Calculated properties

We ran DFT-r2SCAN on a (111)-oriented IrFe3 surface [Fm-3m, no. 225] (top layer half a layer of Fe, then Fe and Ir) and found that its E_surf is 2.5 J/m^2. We ran DFT-r2SCAN on the (110) surface of chalcopyrite AgInS2 [I-42d] (ending in AgInS2 over AgInS2) and found that its E_surf is 0.5 J/m^2. We ran DFT-r2SCAN on a (100)-oriented orthorhombic lanthanum tantalate surface (top layer LaTaO4, then LaTaO4) and found that its E_surf is 1.2 J/m^2. When a (001)-oriented Sc4Te5Se surface [C2/m, no. 12] (top layer half a layer of Te, then Te and Sc) is calculated with r2SCAN+rVV10, the E_surf is 0.5 J/m^2. We ran r2SCAN+U on the (001) surface of Ni2Ge3O8 [C2/m] (ending in half a plane of Ge over O) and found that its E_surf is 0.6 J/m^2. We ran DFT-r2SCAN on a (111)-oriented SnCo3B surface [Pm-3m, no. 221] (top layer half a layer of B, then Co3Sn) and found that its E_surf is 1.9 J/m^2. When a (001)-oriented PbCrO4B surface [Pnma, no. 62] (top layer Pb, then B, 2 O and O) is calculated with r2SCAN+U, the E_surf is 0.9 J/m^2. When a (021)-oriented InCa2N surface [Cmcm, no. 63] (top layer CaIn, then N) is calculated with DFT-r2SCAN, the E_surf is 0.8 J/m^2. When a (100)-oriented hafnium oxide surface [P42/nmc, no. 137] (top layer half a layer of HfO2, then HfO2) is calculated with DFT-r2SCAN, the E_surf is 1.5 J/m^2. When a (101)-oriented NiCaGe surface [P4/nmm, no. 129] (top layer Ge, then Ni) is calculated with DFT-r2SCAN, the E_surf is 1.1 J/m^2. We ran r2SCAN+rVV10 on a (0001)-oriented InBiTe2 surface [R-3m, no. 166] (top layer half a layer of In, then Te) and found that its E_surf is 0.3 J/m^2. When a (10-10)-oriented Cu2MgLa surface [P63/mmc, no. 194] (top layer half a layer of Mg, then LaCu2) is calculated with DFT-r2SCAN, the E_surf is 1.1 J/m^2. When a (130)-oriented Ta4SiC2 surface [Cmcm, no. 63] (top layer Si, then Ta) is calculated with DFT-r2SCAN, the E_surf is 1.9 J/m^2. We ran DFT-r2SCAN on a (20-1)-oriented Ti2Sc2N3 surface [C2/m, no. 12] (top layer Sc, then N) and found that its E_surf is 2.4 J/m^2. When a (10-14)-oriented RuAgO3 surface [R-3, no. 148] (top layer Ag, then RuO) is calculated with DFT-r2SCAN, the E_surf is 0.8 J/m^2. When a (011)-oriented C8H6Br2Cl2CuN4 surface [P21/c, no. 14] (top layer Cl, then N, half a layer of C2H2, C, Cl and C) is calculated with r2SCAN+rVV10, the E_surf is 0.2 J/m^2.